DFT results

r²SCAN predicts that SnGaV₄ [P4/mmm, No. 123] has a field gradient Vzz (Ga) of -6.98 ×10²¹ V/m², a field gradient's asymmetry (Ga) of 0.00, a quadrupole coupling size (Ga) of 28.9 MHz, a highest NQR line (Ga) of 14.4 MHz, a field gradient Vzz (Sn) of -12.1 ×10²¹ V/m² and a field gradient's asymmetry (Sn) of 0.00.